First-principles data

SrAg2SiSe4 (I222) by r²SCAN+rVV10 → single-crystal elastic constant C11 102 GPa, single-crystal elastic constant C12 47.1 GPa, single-crystal elastic constant C13 37.2 GPa, single-crystal elastic constant C22 55.6 GPa, single-crystal elastic constant C23 32.2 GPa, single-crystal elastic constant C33 55.0 GPa
ZnCrSnF₆ (Cc, monoclinic) by r²SCAN+U → single-crystal elastic constant C44 13.2 GPa, single-crystal elastic constant C55 14.6 GPa, single-crystal elastic constant C66 15.2 GPa, single-crystal elastic constant C15 -3.4 GPa, single-crystal elastic constant C25 4.0 GPa, single-crystal elastic constant C35 -2.5 GPa
ZrNb₄Mo (C2/m, monoclinic) by r2SCAN → single-crystal elastic constant C44 14.1 GPa, single-crystal elastic constant C55 35.6 GPa, single-crystal elastic constant C66 67.6 GPa, single-crystal elastic constant C15 -6.8 GPa, single-crystal elastic constant C25 -25.3 GPa, single-crystal elastic constant C35 19.1 GPa
iron germanide (FeGe) (Pnma, orthorhombic) by r2SCAN → single-crystal elastic constant C44 104 GPa, single-crystal elastic constant C55 58.8 GPa, single-crystal elastic constant C66 127 GPa
TiMn₂Pd₈ (C2/m, monoclinic) by r2SCAN → single-crystal elastic constant C11 262 GPa, single-crystal elastic constant C12 143 GPa, single-crystal elastic constant C13 95.9 GPa, single-crystal elastic constant C22 217 GPa, single-crystal elastic constant C23 139 GPa, single-crystal elastic constant C33 269 GPa
C₁₀H₁₂F₂O₂S (P2₁, monoclinic) by r²SCAN+rVV10 → single-crystal elastic constant C11 16.2 GPa, single-crystal elastic constant C12 12.0 GPa, single-crystal elastic constant C13 11.2 GPa, single-crystal elastic constant C22 14.6 GPa, single-crystal elastic constant C23 10.4 GPa, single-crystal elastic constant C33 23.9 GPa
Hf2ZrCo2Pd2As4 (Pm) by r2SCAN → single-crystal elastic constant C44 65.3 GPa, single-crystal elastic constant C55 56.7 GPa, single-crystal elastic constant C66 67.7 GPa, single-crystal elastic constant C15 -5.3 GPa, single-crystal elastic constant C25 3.5 GPa, single-crystal elastic constant C35 -12.5 GPa
Y₃RhPd (P1̄, triclinic) by r2SCAN → single-crystal elastic constant C44 21.5 GPa, single-crystal elastic constant C55 31.6 GPa, single-crystal elastic constant C66 30.3 GPa, single-crystal elastic constant C14 1.2 GPa, single-crystal elastic constant C15 -2.0 GPa, single-crystal elastic constant C16 -5.2 GPa
ScCr₂Ga₄ (I4/mmm, tetragonal) by r2SCAN → single-crystal elastic constant C11 168 GPa, single-crystal elastic constant C12 74.3 GPa, single-crystal elastic constant C13 40.2 GPa, single-crystal elastic constant C33 164 GPa, single-crystal elastic constant C44 57.4 GPa, single-crystal elastic constant C66 85.4 GPa
BaFeN₃ (Cmcm, orthorhombic) by r2SCAN (remark: elastically unstable) → single-crystal elastic constant C11 195 GPa, single-crystal elastic constant C12 62.0 GPa, single-crystal elastic constant C13 27.3 GPa, single-crystal elastic constant C22 127 GPa, single-crystal elastic constant C23 36.9 GPa, single-crystal elastic constant C33 153 GPa
Y₂Co(SO₄)₂(TeO₃)₂ (P1̄, triclinic) by r²SCAN+U → single-crystal elastic constant C44 21.5 GPa, single-crystal elastic constant C55 30.7 GPa, single-crystal elastic constant C66 26.2 GPa, single-crystal elastic constant C14 -5.7 GPa, single-crystal elastic constant C15 1.7 GPa, single-crystal elastic constant C16 -13.3 GPa
InUF6 (Fm-3m) by r²SCAN+U → single-crystal elastic constant C11 30.7 GPa, single-crystal elastic constant C12 4.1 GPa, single-crystal elastic constant C44 0.4 GPa
CsK₂AuO₂ (Pnma, orthorhombic) by r2SCAN → single-crystal elastic constant C11 45.3 GPa, single-crystal elastic constant C12 19.4 GPa, single-crystal elastic constant C13 31.5 GPa, single-crystal elastic constant C22 45.3 GPa, single-crystal elastic constant C23 16.5 GPa, single-crystal elastic constant C33 38.6 GPa
MgAg₂Sb (P4/mmm, tetragonal) by r2SCAN → single-crystal elastic constant C11 119 GPa, single-crystal elastic constant C12 55.7 GPa, single-crystal elastic constant C13 51.8 GPa, single-crystal elastic constant C33 107 GPa, single-crystal elastic constant C44 15.1 GPa, single-crystal elastic constant C66 27.0 GPa
La₂Pt₃AgGa₄ (P4̄m2, tetragonal) by r2SCAN → single-crystal elastic constant C11 160 GPa, single-crystal elastic constant C12 78.5 GPa, single-crystal elastic constant C13 110 GPa, single-crystal elastic constant C33 144 GPa, single-crystal elastic constant C44 38.5 GPa, single-crystal elastic constant C66 9.5 GPa
Tl2ZrSe3 (P21/m) by r²SCAN+rVV10 → single-crystal elastic constant C11 62.6 GPa, single-crystal elastic constant C12 17.2 GPa, single-crystal elastic constant C13 29.1 GPa, single-crystal elastic constant C22 75.6 GPa, single-crystal elastic constant C23 20.8 GPa, single-crystal elastic constant C33 47.2 GPa
NiCoO₃ (P1̄, triclinic) by r²SCAN+U → single-crystal elastic constant C24 7.1 GPa, single-crystal elastic constant C25 0.2 GPa, single-crystal elastic constant C26 1.0 GPa, single-crystal elastic constant C34 1.9 GPa, single-crystal elastic constant C35 -2.9 GPa, single-crystal elastic constant C36 -1.6 GPa
ZrVB2 (Amm2) by r2SCAN → single-crystal elastic constant C11 490 GPa, single-crystal elastic constant C12 72.9 GPa, single-crystal elastic constant C13 103 GPa, single-crystal elastic constant C22 364 GPa, single-crystal elastic constant C23 138 GPa, single-crystal elastic constant C33 324 GPa
rubidium metaarsenite (RbAsO₂) (Pbcm, orthorhombic) by r2SCAN → single-crystal elastic constant C44 26.6 GPa, single-crystal elastic constant C55 4.7 GPa, single-crystal elastic constant C66 3.7 GPa
Zr₅NiSn₃ (P6₃/mcm, hexagonal) by r2SCAN → single-crystal elastic constant C11 214 GPa, single-crystal elastic constant C12 88.3 GPa, single-crystal elastic constant C13 65.1 GPa, single-crystal elastic constant C33 196 GPa, single-crystal elastic constant C44 62.4 GPa
Ba3Rh4Zn4 (I-43m) by r2SCAN → single-crystal elastic constant C11 106 GPa, single-crystal elastic constant C12 55.0 GPa, single-crystal elastic constant C44 36.9 GPa
La₃AuAl₃ (C2/m, monoclinic) by r2SCAN → single-crystal elastic constant C11 87.5 GPa, single-crystal elastic constant C12 42.0 GPa, single-crystal elastic constant C13 34.8 GPa, single-crystal elastic constant C22 97.2 GPa, single-crystal elastic constant C23 31.4 GPa, single-crystal elastic constant C33 74.0 GPa
VW₄Cr₃ (P4/mmm, tetragonal) by r2SCAN → single-crystal elastic constant C11 508 GPa, single-crystal elastic constant C12 184 GPa, single-crystal elastic constant C13 180 GPa, single-crystal elastic constant C33 498 GPa, single-crystal elastic constant C44 106 GPa, single-crystal elastic constant C66 108 GPa
Zr₂AgN (Cmcm, orthorhombic) by r2SCAN → single-crystal elastic constant C44 83.6 GPa, single-crystal elastic constant C55 87.0 GPa, single-crystal elastic constant C66 31.1 GPa
Ti2AuC (Cmcm) by r2SCAN → single-crystal elastic constant C11 322 GPa, single-crystal elastic constant C12 89.6 GPa, single-crystal elastic constant C13 104 GPa, single-crystal elastic constant C22 255 GPa, single-crystal elastic constant C23 159 GPa, single-crystal elastic constant C33 322 GPa
La4RhAgAu2 (R-3m) by r2SCAN → single-crystal elastic constant C11 79.4 GPa, single-crystal elastic constant C12 71.8 GPa, single-crystal elastic constant C13 58.3 GPa, single-crystal elastic constant C33 99.7 GPa, single-crystal elastic constant C44 15.5 GPa, single-crystal elastic constant C14 8.3 GPa
AgNi₂Se₃ (P3̄m1, trigonal) by r2SCAN → single-crystal elastic constant C11 124 GPa, single-crystal elastic constant C12 42.1 GPa, single-crystal elastic constant C13 47.8 GPa, single-crystal elastic constant C33 74.8 GPa, single-crystal elastic constant C44 15.4 GPa, single-crystal elastic constant C14 8.3 GPa
Sr2Cu(HSeO3)2(SeO3)2 (P-1) by r2SCAN → single-crystal elastic constant C45 -0.3 GPa, single-crystal elastic constant C46 1.9 GPa, single-crystal elastic constant C56 6.1 GPa
Rh₃Pt₂Ga₃ (Immm, orthorhombic) by r2SCAN → single-crystal elastic constant C11 269 GPa, single-crystal elastic constant C12 199 GPa, single-crystal elastic constant C13 184 GPa, single-crystal elastic constant C22 318 GPa, single-crystal elastic constant C23 148 GPa, single-crystal elastic constant C33 287 GPa
SrTeSe₃ (Pnma, orthorhombic) by r²SCAN+rVV10 → single-crystal elastic constant C11 66.3 GPa, single-crystal elastic constant C12 41.4 GPa, single-crystal elastic constant C13 39.6 GPa, single-crystal elastic constant C22 82.8 GPa, single-crystal elastic constant C23 28.2 GPa, single-crystal elastic constant C33 86.3 GPa
HoNiGe (Pnma, orthorhombic) by r2SCAN → single-crystal elastic constant C44 81.2 GPa, single-crystal elastic constant C55 69.2 GPa, single-crystal elastic constant C66 61.6 GPa
In₃O₄F (Cc, monoclinic) by r2SCAN → single-crystal elastic constant C11 189 GPa, single-crystal elastic constant C12 107 GPa, single-crystal elastic constant C13 110 GPa, single-crystal elastic constant C22 247 GPa, single-crystal elastic constant C23 95.5 GPa, single-crystal elastic constant C33 205 GPa